{"formula": "CuAu-ordered InGaSb2", "xc": "LAK", "volume per atom [Å3/atom]": 34.1}
{"formula": "orthorhombic GaAlIn2N2As2", "sg": "Pmm2", "case": "(2+2) SL", "xc": "BLYP", "density of electronic states g(E) within roughly 0.4 eV on either side of the Fermi level [states/eV per atom]": 0.242}
{"formula": "orthorhombic Sn2AuSb2", "sg": "Pban", "case": "(2+2) SL", "xc": "PBE", "average bond length from Sb to its 4 closest atoms [Å]": 3.023}
{"formula": "trigonal Hg2CdZnS4", "sg": "P3m1", "case": "(2+2) SL", "xc": "PET-OMat-S (machine-learned potential)", "volume per atom [Å3/atom]": 25.0}
{"formula": "hexagonal Ni2SSe", "sg": "P-6m2", "xc": "PBEsol", "volume per atom [Å3/atom]": 13.8}
{"formula": "Ti3AlC", "sg": "Pm-3m", "xc": "PET-OMAD-S (machine-learned potential)", "volume per atom [Å3/atom]": 14.2}
{"formula": "NbSSe", "case": "sheet, two layers, parallel, Se over S", "xc": "r2SCAN", "remark": "doubtful", "workfunction [eV]": 6.00}
{"formula": "orthorhombic WMnSi2", "sg": "Amm2", "xc": "r2SCAN+rVV10", "density of electronic states g(E) within roughly 0.4 eV on either side of the Fermi level [states/eV per atom]": 0.592}
{"formula": "SnGePAs", "sg": "Cm", "xc": "PBEsol", "volume per atom [Å3/atom]": 20.8}
{"formula": "monoclinic Al4Ni3CoSi4", "sg": "Cm", "case": "(2+2) SL", "xc": "LDA", "average bond length from Si to its 4 closest atoms [Å]": 2.306, "average bond length from Al to its 4 closest atoms [Å]": 2.413}
{"formula": "orthorhombic NaBaLi4Si2", "sg": "Pmm2", "case": "(1+1) SL", "xc": "PET-MAD-S 1.6 (machine-learned potential)", "compression modulus [GPa]": 27}
{"formula": "SbGaSe2Te", "case": "freestanding sheet", "xc": "PBEsol+D3", "remark": "doubtful", "ionization energy [eV]": 4.29}
{"formula": "Hf3Zr3C2N2", "sg": "R-3", "case": "2 + 2 superlattice", "xc": "PBEsol", "crystal density [g/cm3]": 10.02, "⟨d_NN⟩ [Å]": 2.253, "unit cell dimension a [Å]": 5.610, "c-axis lattice parameter [Å]": 31.40, "average bond length from Zr to its 4 closest atoms [Å]": 2.285, "average bond length from Hf to its 4 closest atoms [Å]": 2.263}
{"formula": "InGaAl2O6", "sg": "Pm", "case": "2 + 2 superlattice", "xc": "r2SCAN", "conduction-band effective mass [mₑ]": 0.33}
{"formula": "SnMoNi6", "sg": "Pmm2", "case": "1 + 1 superlattice", "xc": "PET-OMat-S (machine-learned potential)", "G_Hill [GPa]": 69.29, "Hill-averaged Young's modulus [GPa]": 185.7, "highest Γ-point phonon frequency of the simulation cell [cm⁻¹]": 266.8, "Poisson's ratio (Hill)": 0.340, "longitudinal wave speed c_L in a polycrystal [km s⁻¹]": 5.475, "polycrystalline transverse sound velocity [km s⁻¹]": 2.697}
{"formula": "tetragonal CdMgTe2", "sg": "P-4m2", "xc": "PBEsol", "conduction-band effective mass [mₑ]": 0.12}